Task: estimate the PBEsol ΔSCF on r²SCAN+rVV10 geometries result for a surface O atom (bonded to H and Ge, and to Zn of the adsorbate; 0.1 Å below the adsorbate-free surface's top heavy atom) beside the adsorbed product of the step O-H* + ZnEt2 → O-ZnEt* + C2H6 on Ge(100)-(2×1):H,OH with one of each on every dimer and all OH along the same edge of the row (surface coverage 0.78 nm⁻²) (remark: its lab check passed, but had no case like this; the product may have lower forms).
Answer: O 1s core-level binding energy (CLBE, from the surface's pre-adsorption vacuum level, aligned to one measured peak) 536.56 eV

Q: What does PBEsol on HSE06 geometries give for Mo on the In site neighboring N on the O site in bixbyite indium oxide (charge +1, spin 1/2, on the In site with 6 O at a mean 2.19 Å, about C1 symmetry, nucleus: In with 6 O at 2.17 to 2.25 Å, 3.44 Å from the atom with the most spin) (remark: not a gapped ground state in this method)?
A: The NQCC of ¹¹⁵In is 168 MHz and the Voronoi atomic spin population ρ is 0.003 electrons.

Task: estimate the r²SCAN+rVV10//rev-vdW-DF2 result for the elementary step SiCl4(ads) → SiCl3(ads) + Cl(ads) on CO-precovered (5.7 nm⁻²) δ-Ni2Si(100) with Ni termination, indexed in the b < a < c setting (lateral cell area: 1.05 nm²) (remark: the same calculation in rev-vdW-DF2 missed its lab check on clean surfaces' barriers; the layer rearranges into a higher form than its reference, and a lower one may exist; it binds differently on the clean surface; the clean surface's value is doubtful).
Answer: transition-state destabilisation relative to the clean surface, both energies referenced to the gas (positive = less stable) 0.77 eV

Task: estimate the r2SCAN result for a Ga dangling bond (backed by three N) with added OH near the interface of HfO2 on GaN(0001) (0.7 Å into the GaN from interface 1, the Ga face, (0001), of GaN against HfO2) (remark: one site in one model; the site was built around H, so may be tight; a lower structure may be missing; the passivant also bonds to other atoms; its depth differs with its charge; not checked against measurements).
Answer: passivation reaction energy (negative if exothermic) exchanging atoms with O2 molecules and H2 molecules at a Fermi level at mid-gap of GaN -3.48 eV and reaction energy for defect + H2O → passivated defect + 1/2 H2 (negative if exothermic), Fermi level at midgap of GaN -1.00 eV

Task: estimate the DD-PBE0 on HSE06 geometries result for Ru on the Si site in 4H-silicon carbide (4H polytype, charge -1, spin 1/2, on the hexagonal site of Si, about Cs symmetry, nucleus: Ru with 4 C at 2.00 to 2.07 Å, part of the defect and with the most spin).
Answer: Voronoi atomic spin population ρ 0.422 electrons

Q: What does LAK on r²SCAN geometries give for an O atom (bonded to 2 In and 2 Zn; 3.26 Å from the defect) at an O vacancy holding one H (charge -1; as H on metal; the missing O was bonded to 2 In and 2 Zn; nearest metals In at 2.0 Å, Zn at 2.0 Å, In at 2.1 Å, Zn at 2.3 Å and Ga at 3.4 Å) in amorphous In-Ga-Zn oxide (In:Ga:Zn = 2:1:2) (remark: such values missed their lab check; a learned potential made the glass; it may ionize in a larger cell; metals trap two of the electrons, and in HSE06 such forms are almost never as stable as charge +1)?
A: The ¹⁷O quadrupole coupling C_Q (eQV_zz/h) is 0.90 MHz.

Task: estimate the r²SCAN+rVV10 result for one Si atom on defective freestanding ML 1H-WS2 (single S vacancy in the top plane) (at the saddle point for passage through the sheet) (remark: bonds of the sheet break open).
Answer: guest z-position relative to the sheet's mid-plane, positive upward -0.71 Å, AIM atomic charge q(Si) 1.31 e, μ_Si (PAW sphere) 0.00 μ_B, nearest-neighbour Si(guest)–S(sheet) separation 2.03 Å, nearest-neighbour Si(guest)–W(sheet) separation 2.22 Å and max. atomic displacement (sheet) 0.90 Å

Task: estimate the HSE06 result for a missing Se atom neighboring a missing Se atom in cubic zinc selenide (lowest-energy structure taken separately for each charge) (remark: not checked against measurements).
Answer: ε(+2/0) − E_VBM at ΔV/V = +1.5% (hydrostatic) 1.631 eV, charge transition level ε(+2/0) relative to the VBM at -2% biaxial strain in the (001) plane, most favorable defect orientation 1.408 eV, charge transition level ε(+2/0) relative to the VBM at +2% biaxial strain in the (001) plane, most favorable defect orientation 1.563 eV, (+2/0) charge transition level above the VBM at -1% strain under uniaxial stress along [110], most favorable defect orientation 1.489 eV and (+2/0) charge transition level above the VBM at +1% strain under uniaxial stress along [110], most favorable defect orientation 1.547 eV

Q: What does r2SCAN give for an O atom (bonded to 3 In and 1 Zn; 2.65 Å from the defect) at an O vacancy holding one H (charge -1; as H on metal; the missing O was bonded to 3 In and 1 Ga; nearest metals In at 2.2 Å, In at 2.6 Å, Ga at 2.7 Å, In at 2.8 Å and In at 3.3 Å) in a-InGaZnO (In:Ga:Zn = 5:1:6) (remark: such values missed their lab check; a learned potential made the glass; it may ionize in a larger cell; metals trap two of the electrons, and in HSE06 such forms are almost never as stable as charge +1)?
A: The ¹⁷O quadrupole coupling C_Q (eQV_zz/h) is 1.17 MHz and the electric field gradient asymmetry parameter is 0.59.

Q: What does binary-encounter-Bethe (BEB) theory on G0W0 levels//ωB97X-D3(BJ) give for gaseous TeMe(SH) (name: methyl(sulfanyl)tellurium) (remark: not checked against measurements)?
A: The total electron-impact ionization cross section at 70 eV is 13.2 Å², the total electron-impact ionization cross section at 100 eV is 12.2 Å², the total electron-impact ionization cross section at 200 eV is 8.98 Å², the total electron-impact ionization cross section at 500 eV is 4.97 Å² and the total electron-impact ionization cross section at 1000 eV is 2.94 Å².

Q: What does r2SCAN give for an O atom (bonded to 3 In and 1 Ga; 2.71 Å from the defect) at an O vacancy holding two H (charge 0; as two H on metals; the missing O was bonded to 3 In and 1 Ga; nearest metals In at 2.1 Å, Ga at 2.2 Å, In at 2.3 Å, In at 2.4 Å and In at 3.3 Å) in non-crystalline In-Ga oxide of metal composition In:Ga = 3:1 (remark: not checked against measurements; a learned potential made the glass; with the core hole its sign may differ)?
A: The initial-state ΔBE(O 1s) vs. the O mean in the defect-free film is 0.12 eV and the initial-state O 1s core-level shift (CLS) from the same atom's binding energy in the pristine structure is 0.33 eV.

Q: What does r²SCAN on HSE06 geometries give for a Mo substitutional in cubic diamond (carbon) (charge -1, spin 1/2, about D2d symmetry, nucleus: Mo with 12 C at 1.86 to 2.59 Å, part of the defect and with the most spin)?
A: The Voronoi atomic spin population ρ is 0.717 electrons.

Task: estimate the r²SCAN-D4/SMD//B3LYP-D4 result for the aqueous cleavage of the Ge-Ge bond of GeH(GeH3)(OH)-GeH3 (a cluster model of germanium) by water (helped by NH3) (3 further explicit waters, etchant at 1 mol/L, associative path) (remark: this method missed its lab check; ωB97M-V's barriers for Ge and SiGe are far above those from measured etch rates).
Answer: Gibbs free energy of activation ΔG‡ at 25 °C for the greatest climb from the reactants or any previously reached minimum 97.9 kJ/mol and decadic logarithm of the Eyring–Polanyi rate per bond in s⁻¹ at 25 °C with etchant at 1 mol dm⁻³ -4.4

Task: estimate the r2SCAN result for a near-interface Ge dangling bond with three O back-bonds at GeO2/Ge(001) (3.7 Å into the amorphous GeO2 from interface 2, total charge 0, reaction: Ge• + HF → Ge-F + H) (remark: one path at one site in one model; only H's modes are counted; not checked against measurements).
Answer: vibrational zero-point term in the forward activation barrier for ¹H -0.210 eV, zero-point energy contribution to the forward reaction barrier for deuterium -0.149 eV, zero-point energy correction to the reverse barrier for hydrogen 0.021 eV, zero-point energy correction to the reverse barrier for deuterium 0.015 eV, zero-point energy correction to the reaction energy, with hydrogen -0.231 eV and ZPE correction to the reaction energy (D) -0.164 eV

Task: estimate the r²SCAN+rVV10 result for the band of the Si-O stretch of OH bonded to Si (mixed with the bend of OH bonded to Si; the higher in wavenumber of 2 such; one mode per cell) at the reacting site before the step O-H* + O-Ru(C5H5)* → (O)2Ru* + CpH (earlier: RuCp2 binds at O-H and loses Cp as CpH) on amorphous SiO2 surface model (OH coverage = 4.1 nm⁻²) (A_cell = 1.5 nm²) (remark: such values missed their lab check in r2SCAN+rVV10; one small patch, and a learned potential made the glass).
Answer: harmonic vibrational frequency 1056 1/cm and harmonic freq. (deuterated, H → D) 1007 1/cm

Q: What does r2SCAN give for vacancy-mediated migration of Ga in TaN (tantalum nitride) [P-6m2, no. 187] (on the N sublattice, in a pair with one N vacancy) (remark: not checked against measurements; activation energies built on it missed their lab check)?
A: The E_m in the (001) plane is 4.27 eV, the upper bound on the barrier to 3D long-range migration, E_m is 6.11 eV and the highest saddle-point energy for solute jumps, relative to the most stable solute–vacancy pair is 2.37 eV.

Q: What does optB86b-vdW give for an AbC–AccA-stacked antiparallel van der Waals heterobilayer of GaSe-type AlSe on HfSe2 (stacking written from the bottom layer up, anion sites capitalized, lattice mismatch fully accommodated by strain) (remark: not checked against measurements)?
A: The ΔV (top vacuum − bottom vacuum) is 85.6 mV, the frequency of the shearing vibration between rigid layers is 14.9 1/cm and the rigid-layer breathing mode frequency is 29.7 1/cm.

Q: What does ωB97M-V/C-PCM//B3LYP-D4 give for the aqueous reaction between the NH2O⁻ anion and SiF3-H that breaks the Si–H bond (3 additional explicit H₂O, etchant at 1 mol L⁻¹, associative reaction path) (remark: this method missed its lab check)?
A: The Gibbs energy of the fourth transition state relative to the separated reactants (Si-H breaks and H transfer, 25 °C) is -38.7 kJ/mol and the G(product complex) − G(separated reactants) at 25 °C is -166.7 kJ/mol.

Q: What does PBEsol ΔSCF on r²SCAN+rVV10 geometries give for a surface O atom (bonded to 2 Al, and to Al of the adsorbate; level with the adsorbate-free surface's top heavy atom; one of 2 alike) beside the adsorbed product of the step (O)2AlCl* + H2O → (O)2Al(OH)* + HCl (earlier: AlCl3 monomer binds at O-H and loses Cl as HCl, then the grafted group loses Cl as HCl to another O-H) on hydroxylated α-Al2O3(0001) (15.3 bridging OH/nm²) (surface coverage 0.73 nm⁻²) (remark: its lab check passed, but had no case like this; the product may have lower forms)?
A: The O 1s core-level binding energy (CLBE, from the surface's pre-adsorption vacuum level, aligned to one measured peak) is 534.21 eV and the O 1s binding energy shift relative to the substrate peak is -0.13 eV.

Q: What does rev-vdW-DF2 give for Al(CH3)3 adsorbed on Al/Sc-terminated Al3Sc(111) precovered with 7.7 Br per nm² (1.16 nm² cell) (remark: this method missed its lab check on clean surfaces)?
A: The surface binding energy of the adsorbate, E_b (negative if bound) is -0.46 eV.

Task: estimate the HSE06 result for Nb on the Hf site neighboring an interstitial H atom in baddeleyite-type hafnium oxide (N↑ − N↓ equivalent to 0 μB at q = 0 and 1 μB at q = -1) (remark: such energies were too low in their lab check).
Answer: vertical emission energy for recombination of a conduction band electron with the defect in charge state 0 0.53 eV and vertical optical ionization energy, electron to the conduction band, initial charge state -1 2.37 eV

Q: What does harmonic transition-state theory on optB88-vdW//rev-vdW-DF2 give for CH3N(CH3)NH* dissociation into N(CH3)2* and NH* on the Hf/N-terminated HfN(100) surface (remark: the same calculation in rev-vdW-DF2 missed its lab check on barriers)?
A: The log10 k_f(200 °C) in s⁻¹ is 6.9, the log10 k_f(300 °C) in s⁻¹ is 8.1, the log10 k_f(400 °C) in s⁻¹ is 9.0 and the 300 °C reverse rate constant per site at unit coverages, log10(k/s⁻¹) is -5.4.

Task: estimate the r²SCAN+rVV10 result for N/TiC(100) (single adatom, bare surface) (remark: not checked against measurements).
Answer: adsorption energy referenced to the isolated gas-phase atom (negative if bound) -5.091 eV

Task: estimate the PBEsol on r²SCAN geometries result for interstitial Cr (Cr_i) diffusion in Ti (titanium) [P6_3/mmc, no. 194] (remark: the same calculation in r2SCAN missed its lab check; a lower path may be missing).
Answer: E_saddle,max − E_sub 1.12 eV